Calculated properties

Fe substituting for In (next to 4 Bi and 2 Te) in In3BiTe2 [I4/mmm] (1 in 15) was studied in HSEsol, where its total magnetic moment per cell equals 3.556 μ_B and its maximum atom-resolved spin moment equals 3.461 μ_B. Within LDA, a (100) thin film of Ir<sub>4</sub>Al (around 9 Å thick, {310} surface in the parent cubic setting) is found to have an electron work function of 5.2 eV. Within r²SCAN, Zn substituting for Ga (site 5 of 6) in Ga6NP3As2 [Pm] (1 in 12) is found to have a substitution energy E<sub>sub</sub> of 0.4 eV. Within HSE06, In substituting for Si in HfWSi [Pnma] (1 in 8) is found to have a N(E) within ~0.4 eV of E<sub>F</sub> of 0.282 states/eV per atom. Within optB86b-vdW+U+SOC, Co<sub>B</sub> in SrB<sub>2</sub>PtO<sub>6</sub> [R-3, no. 148] (1-in-8 replacement) is found to have a calculated widest band gap in the vicinity of the Fermi level of 1.459 eV and a calculated E<sub>LUMO</sub> − E<sub>HOMO</sub> of 1.459 eV. Li<sub>Ga</sub> (site 1 of 3) in Ba<sub>2</sub>AgGa<sub>4</sub>Ge<sub>3</sub> [C222, no. 21] (1-in-12 replacement) was studied in r2SCAN+D3(BJ), where its N(E) within ~0.4 eV of E<sub>F</sub> equals 0.290 states/eV per atom. Pt3Cu4 [I4/mmm] was studied in r²SCAN, where its a-axis lattice constant equals 2.749 angstrom, its c lattice constant equals 24.35 angstrom, its calculated density equals 15.15 g/cc, its average nearest-neighbor distance equals 2.542 angstrom and its smallest interatomic separation equals 2.483 angstrom. Within r²SCAN, neutral O<sub>i</sub> in ThP<sub>2</sub>S<sub>6</sub> [P4<sub>2</sub>/m, no. 84] (36-atom host supercell, chemical potentials taken from the elemental phases) is found to have a defect formation energy of -2.2 eV. ZrTiI<sub>4</sub> [Cm, no. 8] was studied in rVV10, where its volume per atom equals 32 Å³/atom. The (311) surface of PtAg3 [Pm-3m] (6.0 Å film) was studied in PBEsol, where its electron work function equals 4.6 eV. Within HSE06, a (100)-oriented surface of Ru<sub>3</sub>CoAl<sub>4</sub> [I4/mmm, no. 139] (10.4-Å-thick slab) (remark: doubtful: it includes the strain energy of another functional's geometry) is found to have a surface formation energy of 2.5 J/m^2. Within r2SCAN-L, neutral Vac<sub>Ti</sub> (site 1 of 2) in Ti<sub>6</sub>GaSi [P-6m2, no. 187] (24-atom host supercell, chemical potentials taken from the elemental phases) (remark: doubtful: it includes the strain energy of another functional's geometry) is found to have a defect formation energy of 1.7 eV.